the reaction in which H<sub>2</sub>O<sub>2</sub> oxidizes the Si-Si bond of the silicon model cluster SiH<sub>2</sub>(SiH<sub>3</sub>)-SiH<sub>3</sub> in water (1 M etchant, +4 explicit H2O, multi-step oxidation) was studied in LC-ωPBE-D3(BJ)/SMD//B3LYP-D4 (remark: this method missed its lab check), where its free energy of the pre-reaction complex with respect to the isolated reactants at 25 °C equals 27.5 kJ/mol, its Gibbs free energy of the intermediate (bond intact) relative to the separated reactants at 25 °C equals 94.8 kJ/mol, its ΔG‡ of TS2 measured from the separated reactants at 25 °C (Si–O formation with Si–Si and O–O scission) equals 134.5 kJ/mol and its G(product complex) − G(separated reactants) at 25 °C equals -460.8 kJ/mol.
Within r2SCAN-D4/SMD//B3LYP-D4, breaking of the Si–N bond in the SiCN model compound Si(CH<sub>2</sub>SiH<sub>3</sub>)(OH)<sub>2</sub>-NHSiH<sub>3</sub> by the HO<sub>2</sub>⁻ ion (its O–O bond remaining unbroken) under aqueous conditions (with 3 extra explicit water molecules and 1 M etchant, via an associative route) (remark: this method missed its lab check) is found to have a free energy of the pre-reaction complex with respect to the isolated reactants at 25 °C of -15.6 kJ/mol, a ΔG<sub>TS1</sub> relative to the sum of the isolated reactants (Si–O bond making, T = 25 °C) of 28.2 kJ/mol, a relative free energy ΔG of the adduct IM1 at 25 °C (separated reactants taken as zero) of 19.3 kJ/mol, a Gibbs free energy change from the isolated reactants to the second transition state (hydrogen transfer) at 25 °C of 37.0 kJ/mol, a relative Gibbs energy of the adduct INT2 (25 °C, separated reactants as zero) of 17.9 kJ/mol and a ΔG(TS3, Si–N cleavage + H transfer) vs. separated reactants at 25 °C of 23.4 kJ/mol.
the aqueous cleavage of the Si-N bond of Si(OH)3-N(CH3)SiH3 (a cluster model of SiCN) by acid hydrolysis with H3O⁺ (3 further explicit waters, etchant at 1 mol/L, associative path) was studied in PBE0-D3(BJ)/SMD//B3LYP-D4 (remark: this method missed its lab check), where its free energy of the pre-reaction complex with respect to the isolated reactants at 25 °C equals 11.4 kJ/mol, its ΔG<sub>TS1</sub> relative to the sum of the isolated reactants (Si–O bond making, T = 25 °C) equals 34.7 kJ/mol, its free energy ΔG of the reaction intermediate referenced to infinitely separated reactants (adduct, 25 °C) equals 22.3 kJ/mol, its Gibbs free energy of TS2 (Si–N bond cleavage with H transfer) relative to the separated reactants at 25 °C equals 34.5 kJ/mol and its G(product complex) − G(separated reactants) at 25 °C equals -51.4 kJ/mol.
water attack on cluster-modeled MoO<sub>3</sub> (MoO<sub>2</sub>(OH)-OMoO<sub>2</sub>OH) with Mo-O bond rupture in aqueous solution (extra explicit H2O: 6, medium: pure water, reaction: hydrolysis) was studied in LC-ωPBE-D3(BJ)/SMD//B3LYP-D4 (remark: this method missed its lab check; includes the metal's uptake of water; the metal may hold too few waters; forms with a further bridge, which can be much lower, were left out), where its free energy of the pre-reaction complex with respect to the isolated reactants at 25 °C equals -27.2 kJ/mol, its ΔG‡ (Mo–O cleavage, 25 °C, vs. separated reactants) equals 26.7 kJ/mol and its G(product complex) − G(separated reactants) at 25 °C equals -7.6 kJ/mol.
aqueous Ge–O cleavage of Ge(OH)<sub>3</sub>-OH by the HF/H<sub>3</sub>O⁺ pair (3 additional explicit water molecules, 1 M preassociated etchant, associative pathway) was studied in r2SCAN-D4/SMD//B3LYP-D4 (remark: this method missed its lab check), where its free energy of the pre-reaction complex with respect to the isolated reactants at 25 °C equals 16.8 kJ/mol, its free energy of activation from the separated reactants to the first transition state at 25 °C (Ge–F bond formation with 2 hydrogen transfers) equals 26.5 kJ/mol, its free energy ΔG of the reaction intermediate referenced to infinitely separated reactants (adduct, 25 °C) equals -2.4 kJ/mol, its Gibbs energy of the Ge–O cleavage transition state (TS2) at 25 °C measured from the reactants at infinite separation equals 19.9 kJ/mol and its G(product complex) − G(separated reactants) at 25 °C equals 5.8 kJ/mol.
Within DLPNO-CCSD(T)/CBS//B3LYP-D4 plus ωB97M-V/SMD solvation, the aqueous cleavage of the Si-N bond of SiF3-N(CH3)2 (a cluster model of SiCN) by OH⁻ (3 further explicit waters, etchant at 1 mol/L, associative path) (remark: this method missed its lab check) is found to have a free energy of the pre-reaction complex with respect to the isolated reactants at 25 °C of 37.3 kJ/mol, a relative Gibbs energy of TS1 (Si-O bond forming and H transfer, 25 °C, separated reactants taken as zero) of 49.3 kJ/mol, a relative free energy ΔG of the adduct IM1 at 25 °C (separated reactants taken as zero) of -50.6 kJ/mol, a Gibbs free energy change from the isolated reactants to the second transition state (hydrogen transfer) at 25 °C of -34.5 kJ/mol, a relative Gibbs energy of the adduct INT2 (25 °C, separated reactants as zero) of -53.5 kJ/mol and a free energy of the third transition state (2 hydrogen transfers) relative to the isolated reactants at 25 °C of -46.7 kJ/mol.
the Si–O bond cleavage of Si(CH<sub>2</sub>CH<sub>2</sub>CF<sub>3</sub>)(CH<sub>3</sub>)<sub>2</sub>–OSiH<sub>3</sub> by H<sub>3</sub>PO<sub>4</sub> in aqueous solution (cluster model of a silylated oxide or low-k dielectric film) (microsolvated by 3 additional H2O, c(etchant) = 1 mol/L, direct path without an adduct) was studied in PBE0-D3(BJ)/SMD//B3LYP-D4 (remark: this method missed its lab check), where its free energy of the pre-reaction complex with respect to the isolated reactants at 25 °C equals 21.3 kJ/mol, its free energy of activation (ΔG‡) measured from the separate reactants for replacing one Si-O bond by a new Si-O bond with 3 hydrogen transfers at 25 °C equals 105.8 kJ/mol and its G(product complex) − G(separated reactants) at 25 °C equals 13.5 kJ/mol.
Within PBE0-D3(BJ)/SMD//B3LYP-D4, the aqueous cleavage of the Si-N bond of Si(OSi(OH)3)(OH)2-NHSiH3 (a cluster model of nitride with silica on it) by HO2⁻ (keeping its O-O bond) (with 3 extra explicit water molecules and 1 M etchant, via an associative route) (remark: this method missed its lab check) is found to have a free energy of the pre-reaction complex with respect to the isolated reactants at 25 °C of -27.7 kJ/mol, a ΔG<sub>TS1</sub> relative to the sum of the isolated reactants (Si–O bond making, T = 25 °C) of 9.7 kJ/mol, a relative free energy ΔG of the adduct IM1 at 25 °C (separated reactants taken as zero) of -2.1 kJ/mol, a Gibbs free energy change from the isolated reactants to the second transition state (hydrogen transfer) at 25 °C of 17.1 kJ/mol, a relative Gibbs energy of the adduct INT2 (25 °C, separated reactants as zero) of -7.1 kJ/mol and a ΔG‡ for Si-N bond cleavage via TS3 measured from the separated reactants at 25 °C of 4.9 kJ/mol.
the aqueous cleavage of the Si-N bond of Si(OPO(OH)2)(OH)2-NHSiH3 (a cluster model of nitride in phosphoric acid) by OH⁻ with N(CH3)4⁺ (3 additional explicit water molecules, 1 M preassociated etchant, associative pathway) was studied in r2SCAN-D4/SMD//B3LYP-D4 (remark: this method missed its lab check), where its free energy of the pre-reaction complex with respect to the isolated reactants at 25 °C equals -99.5 kJ/mol, its relative Gibbs energy of TS1 (Si-O bond forming and H transfer, 25 °C, separated reactants taken as zero) equals -39.6 kJ/mol, its free energy ΔG of the reaction intermediate referenced to infinitely separated reactants (adduct, 25 °C) equals -103.1 kJ/mol, its Gibbs energy of the Si–N cleavage transition state (TS2) at 25 °C measured from the reactants at infinite separation equals -94.2 kJ/mol and its G(product complex) − G(separated reactants) at 25 °C equals -138.6 kJ/mol.
Within ωB97M-V/SMD//B3LYP-D4, H<sub>3</sub>O⁺-mediated hydrolysis of the Si-H bond of the SiH(GeH<sub>3</sub>)<sub>2</sub>-H cluster (model for SiGe) in water (microsolvated by 3 additional H2O, c(etchant) = 1 mol/L, direct path without an adduct) (remark: this method missed its lab check; probably too high, as the hydronium must stay beside the bond) is found to have a free energy of the pre-reaction complex with respect to the isolated reactants at 25 °C of 33.7 kJ/mol, a Gibbs free energy of activation for Si–O bond formation, Si–H bond cleavage and 3 H transfers at 25 °C relative to the separated reactants of 135.9 kJ/mol and a G(product complex) − G(separated reactants) at 25 °C of -8.8 kJ/mol.
the aqueous cleavage of the Si-H bond of Si(SiH3)3-H (a cluster model of silicon) by water (1 further explicit water, in pure water, direct path with no adduct) was studied in DLPNO-CCSD(T)/CBS//B3LYP-D4 plus ωB97M-V/SMD solvation (remark: this method missed its lab check), where its free energy of the pre-reaction complex with respect to the isolated reactants at 25 °C equals 22.3 kJ/mol, its Gibbs free energy of activation for Si–O bond formation, Si–H bond cleavage and 2 H transfers at 25 °C relative to the separated reactants equals 188.8 kJ/mol and its G(product complex) − G(separated reactants) at 25 °C equals -15.6 kJ/mol.
Within ωB97M-V/C-PCM//B3LYP-D4, the aqueous cleavage of the Si-O bond of Si(OH)3-OH by water (helped by NH4⁺) (with 3 extra explicit water molecules and 1 M etchant, via an associative route) (remark: this method missed its lab check) is found to have a free energy of the pre-reaction complex with respect to the isolated reactants at 25 °C of 17.9 kJ/mol, a free energy ΔG of the reaction intermediate referenced to infinitely separated reactants (adduct, 25 °C) of 101.4 kJ/mol and a G(product complex) − G(separated reactants) at 25 °C of 17.8 kJ/mol.
Within LC-ωPBE-D3(BJ)/SMD//B3LYP-D4, the Si etch reaction in which HF(aq) and H<sub>3</sub>O⁺(aq) cleave the Si-Si bond of the model cluster SiH(OH)<sub>2</sub>-SiH<sub>3</sub> (3 additional explicit water molecules, 1 M preassociated etchant, associative pathway) (remark: this method missed its lab check) is found to have a free energy of the pre-reaction complex with respect to the isolated reactants at 25 °C of 16.8 kJ/mol, a free energy of activation from the separated reactants to the first transition state at 25 °C (Si–F bond formation with 2 hydrogen transfers) of 69.5 kJ/mol, a relative free energy ΔG of the adduct IM1 at 25 °C (separated reactants taken as zero) of 56.9 kJ/mol, a free energy of the second transition state (Si–Si bond breaking) with respect to the isolated reactants at 25 °C of 120.5 kJ/mol, a Gibbs free energy of the second intermediate (bond cleaved, new group on the central atom) relative to the separated reactants at 25 °C of 98.2 kJ/mol and a G(product complex) − G(separated reactants) at 25 °C of -97.5 kJ/mol.
Within DLPNO-CCSD(T)/CBS//B3LYP-D4 plus ωB97M-V/SMD solvation, the aqueous cleavage of the Si-O bond of Si(OSiH3)2(OH)-OSiH3 (a cluster model of SiO2) by HF (3 further explicit waters, etchant at 1 mol/L, associative path) (remark: this method missed its lab check) is found to have a free energy of the pre-reaction complex with respect to the isolated reactants at 25 °C of 28.2 kJ/mol.
the aqueous cleavage of the Si-O bond of SiF3-OSiH3 (a cluster model of SiO2) by HF (6 further explicit waters, etchant at 1 mol/L, associative path) was studied in LC-ωPBE-D3(BJ)/SMD//B3LYP-D4 (remark: this method missed its lab check), where its free energy of the pre-reaction complex with respect to the isolated reactants at 25 °C equals 31.8 kJ/mol, its relative free energy ΔG of the adduct IM1 at 25 °C (separated reactants taken as zero) equals -8.2 kJ/mol, its Gibbs energy at 25 °C of the second transition state, where the silicon–oxygen bond forms, referenced to infinitely separated reactants equals 20.7 kJ/mol, its relative Gibbs energy of the adduct INT2 (25 °C, separated reactants as zero) equals -0.3 kJ/mol, its Int3 adduct free energy vs. free reactants (25 °C) equals -6.5 kJ/mol and its G<sub>TS4</sub> − ΣG(isolated reactants) at 25 °C (cleavage of the Si–O bond and transfer of H) equals 18.8 kJ/mol.
Within ωB97M-V/C-PCM//B3LYP-D4, the oxidation of the Si–Si bond in the silicon cluster model SiH<sub>2</sub>F-SiH<sub>3</sub> by ClO⁻ in aqueous solution (1 M etchant, +3 explicit H2O, multi-step oxidation) (remark: this method missed its lab check) is found to have a free energy of the pre-reaction complex with respect to the isolated reactants at 25 °C of 33.0 kJ/mol, a free energy ΔG of the reaction intermediate referenced to infinitely separated reactants (adduct, 25 °C) of -11.0 kJ/mol, a Gibbs energy of the second transition state relative to the separated reactants (Si-O forms, Si-Si breaks and O-Cl breaks, 25 °C) of 20.8 kJ/mol and a G(product complex) − G(separated reactants) at 25 °C of -506.5 kJ/mol.
Within r2SCAN-D4/SMD//B3LYP-D4, the aqueous oxidation of the Si-H bond of SiH2(CH3)-H (a cluster model of hydrogen-rich SiC or SiCO) by H2O2 (3 extra explicit waters, c(etchant) = 1 mol/L, oxidation in one step) (remark: this method missed its lab check) is found to have a free energy of the pre-reaction complex with respect to the isolated reactants at 25 °C of 27.1 kJ/mol, a free energy of activation (ΔG‡) measured from the separate reactants for rupture of the Si-H and O-O bonds to give new Si-O and H-O bonds at 25 °C of 104.9 kJ/mol and a G(product complex) − G(separated reactants) at 25 °C of -404.9 kJ/mol.
the silicon nitride wet-etch step in which water, aided by NH<sub>3</sub>, cleaves the Si-N bond of the model cluster Si(NH<sub>2</sub>)F<sub>2</sub>-N(SiH<sub>3</sub>)<sub>2</sub> in aqueous solution (with 3 extra explicit water molecules and 1 M etchant, via an associative route) was studied in ωB97M-V/SMD//B3LYP-D4 (remark: this method missed its lab check), where its free energy of the pre-reaction complex with respect to the isolated reactants at 25 °C equals 31.7 kJ/mol, its ΔG<sub>TS1</sub> relative to the sum of the isolated reactants (Si–O bond making, T = 25 °C) equals 34.5 kJ/mol, its relative free energy ΔG of the adduct IM1 at 25 °C (separated reactants taken as zero) equals 30.6 kJ/mol, its relative Gibbs energy of the adduct INT2 (25 °C, separated reactants as zero) equals -17.7 kJ/mol, its ΔG‡ for H transfer via TS3 measured from the separated reactants at 25 °C equals -7.6 kJ/mol and its Int3 adduct free energy vs. free reactants (25 °C) equals -18.2 kJ/mol.
Within ωB97M-V/SMD//B3LYP-D4, the Si–O bond-breaking reaction of H<sub>3</sub>PO<sub>4</sub> with the zirconium silicate cluster SiF<sub>3</sub>-OZr(OH)<sub>3</sub> in water (with 3 extra explicit water molecules and 1 M etchant, via an associative route) (remark: this method missed its lab check; includes the metal's uptake of water; the metal may hold too few waters; forms with a further bridge, which can be much lower, were left out) is found to have a free energy of the pre-reaction complex with respect to the isolated reactants at 25 °C of -54.8 kJ/mol, a ΔG<sub>TS1</sub> relative to the sum of the isolated reactants (Si–O bond making, T = 25 °C) of -21.3 kJ/mol, a relative free energy ΔG of the adduct IM1 at 25 °C (separated reactants taken as zero) of -57.2 kJ/mol, a TS2 free energy vs. free reactants (2 H transfers, 25 °C) of -18.9 kJ/mol, a relative Gibbs energy of the adduct INT2 (25 °C, separated reactants as zero) of -35.5 kJ/mol and a G(product complex) − G(separated reactants) at 25 °C of -3.2 kJ/mol.
Within LC-ωPBE-D3(BJ)/SMD//B3LYP-D4, aqueous-phase scission of the indium–nitrogen bond in In(OH)<sub>2</sub>(H<sub>2</sub>O)-NH<sub>2</sub> (a molecular model for InN) by HBr (3 more waters included explicitly, 1 mol dm⁻³ etchant with its components already associated, metal first takes up the new ligand) (remark: this method missed its lab check; includes the metal's uptake of water; the metal may hold too few waters) is found to have a free energy of the pre-reaction complex with respect to the isolated reactants at 25 °C of -56.5 kJ/mol, a ΔG(INT) relative to isolated reactants (bond unbroken, new metal-bound group other than H₂O, T = 25 °C) of -70.2 kJ/mol and a G(product complex) − G(separated reactants) at 25 °C of -51.6 kJ/mol.
Within LC-ωPBE-D3(BJ)/SMD//B3LYP-D4, Si(SiH<sub>3</sub>)<sub>3</sub>-H + F⁻ (aqueous Si-H cleavage, Si cluster model) (1 further explicit water, etchant at 1 mol/L, associative path) (remark: this method missed its lab check; with so few waters the separated reactants lie too high, so the etchant seems too reactive) is found to have a free energy of the pre-reaction complex with respect to the isolated reactants at 25 °C of 24.8 kJ/mol, a ΔG<sub>TS1</sub> relative to the sum of the isolated reactants (Si–F bond making, T = 25 °C) of 35.6 kJ/mol, a free energy ΔG of the reaction intermediate referenced to infinitely separated reactants (adduct, 25 °C) of 27.0 kJ/mol, a G(TS2) − G(separated reactants) for the Si–H bond-breaking and H-transfer step at 25 °C of 83.6 kJ/mol and a G(product complex) − G(separated reactants) at 25 °C of -20.8 kJ/mol.
Within r2SCAN-D4/SMD//B3LYP-D4, aqueous acid attack by H<sub>3</sub>O⁺ on cluster-modeled TiO<sub>2</sub> (Ti(OH)<sub>3</sub>-OTi(OH)<sub>3</sub>) with hydrolytic Ti-O bond rupture (without additional explicit water molecules, etchant 1 mol L⁻¹, hydrolysis route) (remark: this method missed its lab check; includes the metal's uptake of water; the metal may hold too few waters; with so few waters the separated reactants lie too high, so the etchant seems too reactive; forms with a further bridge, which can be much lower, were left out) is found to have a free energy of the pre-reaction complex with respect to the isolated reactants at 25 °C of -50.0 kJ/mol, a relative free energy of the transition state with respect to the separated reactants, Ti-O scission and H transfer at 25 °C of 2.7 kJ/mol and a G(product complex) − G(separated reactants) at 25 °C of -7.9 kJ/mol.
Within ωB97M-V/C-PCM//B3LYP-D4, oxidation of the Si-H bond of SiH(NH<sub>2</sub>)<sub>2</sub>-H (H-rich nitride or polysilazane cluster model) by H<sub>2</sub>O<sub>2</sub>(aq) (1 M etchant, +3 explicit H2O, multi-step oxidation) (remark: this method missed its lab check) is found to have a free energy of the pre-reaction complex with respect to the isolated reactants at 25 °C of 22.5 kJ/mol, a free energy of activation from the separated reactants to the first transition state at 25 °C (Si–O bond formation with 2 hydrogen transfers) of 69.6 kJ/mol, a relative free energy ΔG of the adduct IM1 at 25 °C (separated reactants taken as zero) of 59.3 kJ/mol, a relative Gibbs energy of the adduct INT2 (25 °C, separated reactants as zero) of -9.3 kJ/mol, a ΔG‡ of TS3 for Si–O formation with H transfer at 25 °C, measured from the separated reactants of 53.0 kJ/mol and an Int3 adduct free energy vs. free reactants (25 °C) of 31.7 kJ/mol.
the splitting of the Si–N linkage of Si(NHSiH<sub>3</sub>)F<sub>2</sub>-NHSiH<sub>3</sub> (a molecular model of silicon nitride) by a pair of HF molecules in aqueous media (3 additional explicit water molecules, 1 M preassociated etchant, associative pathway) was studied in r2SCAN-D4/SMD//B3LYP-D4 (remark: this method missed its lab check), where its free energy of the pre-reaction complex with respect to the isolated reactants at 25 °C equals 24.5 kJ/mol, its relative Gibbs energy of TS1 (Si-F bond forming and H transfer, 25 °C, separated reactants taken as zero) equals 33.9 kJ/mol, its relative free energy ΔG of the adduct IM1 at 25 °C (separated reactants taken as zero) equals 9.8 kJ/mol, its relative Gibbs energy of the adduct INT2 (25 °C, separated reactants as zero) equals -6.9 kJ/mol, its Int3 adduct free energy vs. free reactants (25 °C) equals 10.0 kJ/mol and its ΔG(INT4) vs. separated reactants (adduct, 25 °C) equals -46.0 kJ/mol.
Within r2SCAN-D4/SMD//B3LYP-D4, the oxidation of the Si–Si bond in the silicon cluster model Si(OH)<sub>3</sub>–SiH<sub>2</sub>OH by aqueous peracetic acid (1 M etchant, +3 explicit H2O, multi-step oxidation) (remark: this method missed its lab check) is found to have a free energy of the pre-reaction complex with respect to the isolated reactants at 25 °C of 3.3 kJ/mol, a ΔG<sub>TS1</sub> relative to the sum of the isolated reactants (Si–O bond making, T = 25 °C) of 68.7 kJ/mol, a Gibbs free energy of the intermediate (bond intact) relative to the separated reactants at 25 °C of 36.0 kJ/mol, a ΔG‡ of TS2 measured from the separated reactants at 25 °C (Si–O formation with Si–Si and O–O scission) of 31.1 kJ/mol and a G(product complex) − G(separated reactants) at 25 °C of -570.0 kJ/mol.
aqueous-phase Si–H bond scission by H2O with NH<sub>3</sub> assistance in the Si model cluster Si(SiH<sub>3</sub>)F<sub>2</sub>-H (with 3 extra explicit water molecules and 1 M etchant, via an associative route) was studied in ωB97M-V/SMD//B3LYP-D4 (remark: this method missed its lab check), where its free energy of the pre-reaction complex with respect to the isolated reactants at 25 °C equals 23.9 kJ/mol, its free energy of activation from the separated reactants to the first transition state at 25 °C (Si–O bond formation with 2 hydrogen transfers) equals 26.6 kJ/mol, its free energy ΔG of the reaction intermediate referenced to infinitely separated reactants (adduct, 25 °C) equals -21.9 kJ/mol, its G(TS2) − G(separated reactants) for the Si–H bond-breaking and H-transfer step at 25 °C equals 40.5 kJ/mol and its G(product complex) − G(separated reactants) at 25 °C equals -95.7 kJ/mol.
Within r2SCAN-D4/SMD//B3LYP-D4, the aqueous cleavage of the Si-O bond of Si(NH2)(OH)2-OSiH3 (a cluster model of silicon oxynitride) by HF2⁻ with NH4⁺ (3 further explicit waters, etchant at 1 mol/L, its parts already together, associative path) (remark: this method missed its lab check) is found to have a free energy of the pre-reaction complex with respect to the isolated reactants at 25 °C of -7.4 kJ/mol, a ΔG<sub>TS1</sub> relative to the sum of the isolated reactants (Si–F bond making, T = 25 °C) of 10.5 kJ/mol, a relative free energy ΔG of the adduct IM1 at 25 °C (separated reactants taken as zero) of -37.5 kJ/mol, a Gibbs energy at 25 °C of the second transition state, where the silicon–fluorine bond forms, referenced to infinitely separated reactants of 8.9 kJ/mol, a relative Gibbs energy of the adduct INT2 (25 °C, separated reactants as zero) of -33.9 kJ/mol and a ΔG‡ for Si-O bond cleavage via TS3 measured from the separated reactants at 25 °C of 17.6 kJ/mol.
the aqueous cleavage of the Si-N bond of Si(SiH3)3-NHSiH3 (a cluster model of silicon-rich nitride) by acid hydrolysis with H3O⁺ (with 3 extra explicit water molecules and 1 M etchant, via an associative route) was studied in ωB97M-V/C-PCM//B3LYP-D4 (remark: this method missed its lab check), where its free energy of the pre-reaction complex with respect to the isolated reactants at 25 °C equals 21.6 kJ/mol, its free energy ΔG of the reaction intermediate referenced to infinitely separated reactants (adduct, 25 °C) equals 28.8 kJ/mol and its G(product complex) − G(separated reactants) at 25 °C equals -23.3 kJ/mol.
Within r2SCAN-D4/SMD//B3LYP-D4, Zr-O bond scission by aqueous OH⁻ in ZrF<sub>3</sub>-OSi(OH)<sub>3</sub> (a model cluster for Zr silicate) (hydrolysis reaction, 3 additional explicit waters, etchant concentration 1 mol/L) (remark: this method missed its lab check; includes the metal's uptake of water; the metal may hold too few waters; forms with a further bridge, which can be much lower, were left out) is found to have a free energy of the pre-reaction complex with respect to the isolated reactants at 25 °C of -126.2 kJ/mol, a ΔG‡ (Zr–O cleavage, 25 °C, vs. separated reactants) of -84.7 kJ/mol and a G(product complex) − G(separated reactants) at 25 °C of -106.7 kJ/mol.
aqueous-phase scission of the aluminum–phosphorus bond in Al(OH)<sub>2</sub>(H<sub>2</sub>O)-PH<sub>2</sub> (a molecular model for AlP) by HCl (3 more waters included explicitly, 1 mol dm⁻³ etchant with its components already associated, metal first takes up the new ligand) was studied in PBE0-D3(BJ)/SMD//B3LYP-D4 (remark: this method missed its lab check; includes the metal's uptake of water; the metal may hold too few waters), where its free energy of the pre-reaction complex with respect to the isolated reactants at 25 °C equals -30.7 kJ/mol, its ΔG<sub>TS1</sub> relative to the sum of the isolated reactants (Al–Cl bond making, T = 25 °C) equals -5.6 kJ/mol, its Gibbs free energy of the first intermediate (bond intact, new non-water ligand on the metal) relative to the separated reactants at 25 °C equals -36.4 kJ/mol, its Gibbs free energy change from the isolated reactants to the second transition state (hydrogen transfer) at 25 °C equals 0.0 kJ/mol, its ΔG of the second intermediate vs. separated reactants (bond intact, new ligand other than H2O on the metal, 25 °C) equals -62.7 kJ/mol and its G(product complex) − G(separated reactants) at 25 °C equals -94.9 kJ/mol.
Within ωB97M-V/SMD//B3LYP-D4, the reaction SiH<sub>2</sub>(SiH<sub>3</sub>)-SiH<sub>3</sub> + H2O (Si-Si cleavage, aqueous, Si cluster model) (no additional explicit waters, 1 M etchant, direct pathway without adduct formation) (remark: this method missed its lab check) is found to have a free energy of the pre-reaction complex with respect to the isolated reactants at 25 °C of 11.3 kJ/mol, a Gibbs free energy of the TS relative to separated reactants, Si-O formation with Si-Si cleavage and H transfer, at 25 °C of 176.2 kJ/mol and a G(product complex) − G(separated reactants) at 25 °C of -48.4 kJ/mol.
Within PBE0-D3(BJ)/SMD//B3LYP-D4, aqueous-phase Si–O bond breaking by OH⁻ in the Si(OH)<sub>3</sub>-OC<sub>2</sub>H<sub>5</sub> cluster modelling deposited SiO<sub>2</sub> (with 3 extra explicit water molecules and 1 M etchant, via an associative route) (remark: this method missed its lab check) is found to have a free energy of the pre-reaction complex with respect to the isolated reactants at 25 °C of -8.5 kJ/mol, a ΔG<sub>TS1</sub> relative to the sum of the isolated reactants (Si–O bond making, T = 25 °C) of 44.4 kJ/mol, a free energy ΔG of the reaction intermediate referenced to infinitely separated reactants (adduct, 25 °C) of 20.5 kJ/mol, a Gibbs energy of the Si–O cleavage transition state (TS2) at 25 °C measured from the reactants at infinite separation of 40.1 kJ/mol and a G(product complex) − G(separated reactants) at 25 °C of -15.9 kJ/mol.